formula; space group; system; theory; remark; result
diamond cubic silicon; -; pair made of Fe at an interstitial site and substitutional Ge, charge +1, spin 3/2, about Cs symmetry, nucleus: Si with 4 Si at 2.33 to 2.39 Å and 1 Fe at 2.47 Å, 2.47 Å from the atom with the most spin; HSE06; the isotropic part lacks core polarization; "²⁹Si Fermi contact term 5.11 MHz; anisotropic part b of the silicon-29 hyperfine interaction (where A∥ = a + 2b) 0.96 MHz"
SiF2ClBr⁻(g) → SiF2Cl(g) + Br⁻(g); -; -; ωB97M-V//ωB97X-D3(BJ); not checked against measurements; ΔE of dissociation at 0 K 1.59 eV
supported W_3 cluster on SiC(0001) (4H polytype, one terminal H on every top Si site); -; lowest energy found, reactions with the surface allowed; r2SCAN+rVV10; it reacts with the surface, and a lower structure may well be missing; "shortest W-W bond length in the cluster 2.29 Å; d_min to surface H 1.73 Å; Σq_Bader over the cluster atoms 1.75 e; net Hirshfeld spin moment of the cluster 0.0 μB; metal–support adhesion energy of the whole cluster, with the free cluster held in its adsorbed shape (positive if bound) 6.66 eV"
amorphous phase of SiO2; -; reaction Si-O + H2S → Si-SH + H-O of one molecule with one Si-O bond, single typical site: bond length 1.61 Å, Si under attack with 4 O neighbors, departing O with 2 Si neighbors and a bond angle of 158°; PBE0-D3(BJ) on r2SCAN+rVV10 geometries; "barely checked against measurements; a learned potential made the glass; probably about 0.2 eV too low, to judge by coupled cluster on molecules"; "ETS (vs. free gas + empty glass) 2.00 eV; ETS − E(lowest state of the molecule beside the bond) 2.40 eV"
gas-phase EI fragmentation pathway HfCl3(OCH2CF3) + e⁻ → [HfCl3]⁺ + OCH2CF3 + 2e⁻; -; -; PBE0-D3(BJ)//ωB97X-D3(BJ); not checked against measurements; thermochemical threshold at 0 K 12.95 eV
gas-phase dissociation SiCl3(OiPr)⁻ → SiCl2(OiPr)⁻ + Cl; -; -; ωB97M-V//ωB97X-D3(BJ); not checked against measurements; ΔE of dissociation at 0 K 2.52 eV
Ir(CH2CCH2)(CO)3 on the (111) surface of iridium; -; -; r2SCAN+rVV10//rev-vdW-DF2; "the same calculation in rev-vdW-DF2 missed its lab check; some starts fell apart, so it may be short-lived"; E_f (vs. Ir(s), CH4(g), H2O(g), H2(g)) 6.63 eV
amorphous organosilicate dielectric (SiCOH) averaging 0.33 methyl groups per silicon atom (simulated as Si30C10O55H30); -; one HCl molecule, bottleneck of one cell, centre to nearest atom in the undisturbed glass: 1.48 Å, closest contact: H–H 1.78 Å, transition state; r2SCAN+rVV10; "the glass is a bond-switching model; the top is approximate, as no saddle converged"; "QTAIM charge of the molecule -0.02 e; molecular bond length 1.285 Å; max. glass-atom displacement 1.30 Å; strain energy of the glass network 0.19 eV"
amorphous Al2O3 with a surface fluorine density of 7.2 nm⁻²; -; B atom (bonded to 3 F, and to O of the surface) of intact adsorbed BF3, coverage 0.90 × 10¹⁴ cm⁻²; HSE06 ΔSCF on r2SCAN+rVV10 geometries; "not checked against measurements; one small patch, and a learned potential made the glass; the surface is metastable, as it has a lower form; a bond of the surface opens"; XPS chemical shift of B 1s vs. B bonded to 3 F in BF3(g) -1.71 eV
Ni5Al3; Cmmm; Al on Ni's site paired with interstitial Ni, lowest such form found, with the a axis shorter than b; r2SCAN + dilute-defect thermodynamics with r2SCAN vibrations; not checked against measurements; "log10 of the equilibrium defect site fraction (per lattice site) at 400 °C, on-stoichiometry -27.5; log₁₀ of the thermal-equilibrium defect concentration per lattice site at 400 °C for an 0.2 at.% Al excess -26.7; log₁₀ of the thermal-equilibrium defect concentration per lattice site at 400 °C for an 0.2 at.% Ni excess -28.3"
bare C54-phase TiSi2(001); -; tetrakis(dimethylamido)molybdenum adsorbed, 1.57 nm² surface unit cell, gas-phase pressure of 10 Pa; transition-state theory on optB88-vdW//r2SCAN+rVV10; "not checked against measurements; the slab has a lower form"; log10 of the fractional coverage of physisorbed or chemisorbed intact molecules in equilibrium with the gas at 250 °C, not counting reactions 0.0
amorphous HfO2 with 6.7 OH/nm²; -; "(cyclopentadienyl)tris(dimethylamido)hafnium adsorbed on a full inhibitor layer of ethanol (bound by EtOH + OH* → C2H5O* + H2O; 5.9 per nm²), less one molecule per cell,, cell footprint 1.19 nm²"; r2SCAN+rVV10; one patch of a glass that a learned potential made; "min. d(H···H) between adsorbate and inhibitor 2.16 Å; height of the precursor Hf atom above the topmost heavy atom of the undisturbed layer 0.7 Å; Q_Bader(adsorbate) 0.01 e"
the fcc Cu(111) / Al-terminated θ-CuAl2(110) junction; -; listed from the bottom up, matched at 4:1 surface cells, strained by up to 2.7%, each crystal's close-packed rows turned from the last one's by 28°; r2SCAN; "this method missed its lab check; an idealized interface"; interfacial work of adhesion, CuAl2 overlayer on Cu 2.43 J m-2
orthorhombic Pca2₁ Hf0.5Zr0.5O2; -; ε_biax = +1%, (101) film, one Hf16Zr16O64 SQS, monodomain, axes: 1 long, 3 along P (P = 0 in fluorite); r2SCAN; not checked against measurements; "piezoelectric coefficient e33 -1.37 C/m2; piezoelectric coefficient e31 -2.16 C/m2; piezoelectric coefficient e32 -1.63 C/m2; piezoelectric coefficient e15 -0.33 C/m2; piezoelectric coefficient e24 0.70 C/m2"
bare β-Si3N4(0001); -; "band of the N-C stretch of CH2 bonded to C and N (mixed with the N-C stretch of CH3 bonded to N; skeletal bend at Si bonded to four N; the highest in wavenumber of 3 such; one mode per cell) at the reacting site after the step Hf(NEtMe)4 → Hf(NEtMe)3* + NEtMe*, 1.5 nm² cell"; r2SCAN+rVV10; "such values missed their lab check in r2SCAN+rVV10; the product may have lower forms"; "ω_harm 1193 cm⁻¹; harmonic freq. (deuterated, H → D) 1181 cm⁻¹"
amorphous In-Ga-Zn oxide (In:Ga:Zn = 3:1:1); -; "O atom (bonded to 3 In and 1 Ga; 2.81 Å from the defect) at an O vacancy holding one H (charge +1; as H on metal; the missing O was bonded to 2 In and 2 Zn; nearest metals Zn at 1.8 Å, In at 2.2 Å, Zn at 2.6 Å, In at 3.1 Å and Ga at 3.1 Å)"; LAK on r2SCAN geometries; "such values missed their lab check; a learned potential made the glass"; C_Q(¹⁷O) 1.96 MHz
Ta((CH3)3CN) adsorbed on Al-terminated Al3Ta(110); -; -; rev-vdW-DF2; -; "d_min(Ta_ads-Ta_surf) 2.60 Å; d_min(Ta–Al), adsorbate Ta to surface Al 2.72 Å; d_min(N–Al), adsorbate N to surface Al 1.93 Å; C–C bond distance in the adsorbate 1.54 Å; d(Ta–N) in the adsorbate 1.94 Å; d(C–N) in the adsorbate 1.47 Å"
reaction Pt(MeCp)(CH3)* → Pt(MeCp)* + CH3* on Pt(111); -; -; harmonic transition-state theory on optB88-vdW//rev-vdW-DF2; the same calculation in rev-vdW-DF2 missed its lab check on barriers; "log10(k1/s⁻¹), forward step, T = 200 °C 6.4; log10(k1/s⁻¹), forward step, T = 300 °C 7.5; log10(k1/s⁻¹), forward step, T = 400 °C 8.3; common logarithm of the rate constant of the back reaction in s⁻¹ per site, at 300 °C and unit coverages 4.8"
baddeleyite (zirconium dioxide); -; N incorporated on the O sublattice, O_3c site, charge state q = -1; PBEsol; -; "d(N–Zr) to the closest Zr atom 2.00 Å; N–Zr stretching force constant for the nearest Zr atom 11.0 eV/Å²; 2nd shortest N-Zr interatomic distance around N 2.02 Å; k_stretch(N–Zr) for the 2nd closest Zr atom to N 9.2 eV/Å²; distance between N and its 3rd closest Zr neighbor 2.09 Å; spring constant for stretching between nitrogen and the 3rd closest zirconium atom 6.2 eV/Å²"
InGaZnO4 (amorphous, low density, 5.24 g/cm³); -; "O atom (neighbours Ga at 1.92 Å (which has 4 O), Zn at 1.98 Å (4 O), Zn at 2.04 Å (4 O), In at 2.24 Å (4 O); 3.11 Å from the defect) at an O vacancy (charge +1; the missing O was bonded to 1 In, 1 Ga and 1 Zn; nearest metals In at 2.3 Å, Zn at 2.6 Å, Zn at 2.8 Å, Ga at 2.9 Å and In at 3.1 Å)"; r2SCAN; "not checked against measurements; a learned potential made the glass; it may ionize in a larger cell; this form is never the stable one in HSE06"; "isotropic component of the ¹⁷O hyperfine tensor -125 MHz; ¹⁷O hyperfine tensor eigenvalue closest to zero -115 MHz; principal ¹⁷O hyperfine coupling constant of intermediate magnitude -115 MHz; ¹⁷O hyperfine tensor eigenvalue of greatest magnitude -144 MHz"
w-aluminum nitride; -; Zn incorporated on the Al sublattice, charge -1, atom: N with 3 Al at 1.84 to 1.85 Å and 1 Zn at 2.02 Å, 2.0 Å from the defect; r2SCAN; -; "QTAIM atomic charge of N in the ground state -2.26 e; defect-induced change in the Bader charge on nitrogen 0.15 e"
Mo/Rh(111) (single adatom, 3% biaxial compression); -; -; r2SCAN+rVV10; "not checked against measurements; the slab's magnetism may be an artefact"; surface migration energy by the hopping mechanism, easiest direction 0.352 eV
Ni3Ti-type HfPt3; -; r2SCAN-optimized geometry; HSE06; -; "G/A (ballistic) across (0001) 0.131 ×10¹⁵ S/m²; G/A (ballistic) across (10-10) 0.0848 ×10¹⁵ S/m²; G/A (ballistic) across (11-20) 0.0857 ×10¹⁵ S/m²; G/A (ballistic) across (10-11) 0.0977 ×10¹⁵ S/m²"
adsorbed silver cluster of 3 atoms on clean GaAs(110); -; most stable structure that is 3D or stands on the surface; r2SCAN+rVV10; -; "shortest Ag-Ag bond length in the cluster 2.61 Å; d_min to surface As 2.58 Å; Σq_Bader over the cluster atoms 0.14 e; net Hirshfeld spin moment of the cluster 0.4 μB; metal–support adhesion energy of the whole cluster, with the free cluster held in its adsorbed shape (positive if bound) 2.88 eV"